Calculated properties

formula; system; functional; remark; result
bare C54-TiSi2(001); N atom (bonded to C and W, and to Ti of the surface) of intact adsorbed W(NtBu)2(NMe2)2, coverage 0.64 per nm²; r2SCAN on r2SCAN+rVV10 geometries; "the thin slab distorts; the surface is metastable, as it has a lower form; partly dissociated, with a bond stretched by over 18%; a bond of the surface opens"; "Bader charge of N (ground state) -1.26 e; Bader charge of N (with the core hole, counting its charge) -1.20 e; adsorbate's gain of Bader electrons with the core hole (which overstates the charge transfer) 0.82"
fluorinated monoclinic HfO2(-111), with 18.3 F per nm²; N atom (bonded to 3 Si) of intact adsorbed trisilylamine, coverage 0.76 per nm²; r2SCAN on r2SCAN+rVV10 geometries; "the surface is metastable, as it has a lower form; a bond of the surface opens"; "Bader charge of N (ground state) -2.30 e; Bader charge of N (with the core hole, counting its charge) -1.72 e; adsorbate's gain of Bader electrons with the core hole (which overstates the charge transfer) 0.08"
bare GaN(10-10); "surface N atom (bonded to 3 Ga, and to C of the adsorbate; 0.1 Å below the adsorbate-free surface's top heavy atom) beside intact adsorbed CoCp(CO)2, coverage 1.01 per nm²"; r2SCAN on r2SCAN+rVV10 geometries; -; "Bader charge of N (ground state) -1.50 e; Bader charge of N (with the core hole, counting its charge) -1.32 e"
bare Ge(100), with buckled dimers (p(2×2)); "N atom (in C2H6N; bonded to 2 C, and to Ge of the surface) of reacted Ta(NMe2)5 (split into C8H24N4Ta (on Ge) and C2H6N (on Ge)), coverage 0.78 per nm²"; r2SCAN on r2SCAN+rVV10 geometries; other products may be lower; "Bader charge of N (ground state) -1.24 e; Bader charge of N (with the core hole, counting its charge) -1.19 e; adsorbate's gain of Bader electrons with the core hole (which overstates the charge transfer) 0.31"
an extra N atom in amorphous Ir45Ta55; in one cell, at the highest saddle of the easiest endless path, with nearby atoms Ta 1.98, Ir 2.05, Ta 2.12, Ta 2.37 Å away; r2SCAN; a learned potential made the glass; "Bader charge of N -1.49 e; rough partial volume of N 5.7 Å³; largest displacement of a host atom (one of Ir) 0.85 Å"
amorphous Si3N4 terminated with 4.3 F and 4.3 NH per nm²; "surface N atom (bonded to H and Si, and to W of the adsorbate; level with the adsorbate-free surface's top heavy atom) beside reacted WF6 (split into F5W (on N) and F (on Si)), coverage 0.86 per nm²"; r2SCAN on r2SCAN+rVV10 geometries; "one small patch, and a learned potential made the glass; the surface is metastable, as it has a lower form; other products may be lower"; "Bader charge of N (ground state) -1.57 e; Bader charge of N (with the core hole, counting its charge) -1.37 e"
w-AlN; complex formed by substitutional gallium on the aluminum site and substitutional hafnium on the aluminum site, charge +1; r2SCAN; -; "Bader charge of N (one atom 1.2 Å from the defect's centre) -2.02 e; Bader charge of N (one atom 2.1 Å from the defect's centre) -2.19 e; Bader charge of N (mean over 2 atoms 2.5 Å from the defect's centre) -2.21 e; Bader charge of N (mean over 2 atoms 3.1 Å from the defect's centre) -2.19 e; Bader charge of N (one atom 3.4 Å from the defect's centre) -2.20 e; Bader charge of Al (mean over 2 atoms 3.9 Å from the defect's centre) 2.42 e"
c-BN; complex formed by substitutional carbon on the boron site and substitutional magnesium on the boron site, charge -2; r2SCAN; -; "Bader charge of N (one atom 2.6 Å from the defect's centre) -2.24 e; Bader charge of B (one atom 2.6 Å from the defect's centre) 2.21 e; Bader charge of N (one atom 2.7 Å from the defect's centre) -1.86 e; Bader charge of B (one atom 2.7 Å from the defect's centre, the lower in value of 2 sorts there) 2.09 e; Bader charge of B (one atom 2.7 Å from the defect's centre, the higher in value of 2 sorts there) 2.20 e; Bader charge of N (one atom 2.9 Å from the defect's centre) -2.23 e"
bare Cu(111) slab; "N atom (bonded to 2 C and Ti; N-C 1.45 to 1.46 Å, N-Ti 1.91 Å) of intact adsorbed Ti(NMe2)4, coverage 0.67 per nm²"; r2SCAN on r2SCAN+rVV10 geometries; -; "Bader charge of N (ground state) -1.24 e; Bader charge of N (with the core hole, counting its charge) -1.19 e; adsorbate's gain of Bader electrons with the core hole (which overstates the charge transfer) 0.58"
bare zinc-blende ZnS(110); "N atom (bonded to 2 H and C, and to Zn of the surface; donating an H bond to S) of intact adsorbed aniline, coverage 0.82 per nm²"; r2SCAN on r2SCAN+rVV10 geometries; -; "Bader charge of N (ground state) -1.27 e; Bader charge of N (with the core hole, counting its charge) -1.30 e; adsorbate's gain of Bader electrons with the core hole (which overstates the charge transfer) 0.21"
pristine (010) facet of Pnma NiSi (smallest lattice constant b); N atom (bonded to 2 C and Ta, and to Ni of the surface) of intact adsorbed Ta(NMe2)5, coverage 0.44 per nm²; r2SCAN on r2SCAN+rVV10 geometries; "the thin slab distorts; the surface is metastable, as it has a lower form; at best metastable, as a reacted form is lower"; "Bader charge of N (ground state) -1.23 e; Bader charge of N (with the core hole, counting its charge) -1.18 e; adsorbate's gain of Bader electrons with the core hole (which overstates the charge transfer) 0.54"
bare Mo(110) slab; N atom (bonded to 2 C and W, and to Mo of the surface) of intact adsorbed W(NtBu)2(NMe2)2, coverage 0.65 per nm²; r2SCAN on r2SCAN+rVV10 geometries; "partly dissociated, with a bond stretched by over 18%; at best metastable, as a reacted form is lower"; "Bader charge of N (ground state) -1.23 e; Bader charge of N (with the core hole, counting its charge) -1.19 e; adsorbate's gain of Bader electrons with the core hole (which overstates the charge transfer) 0.66"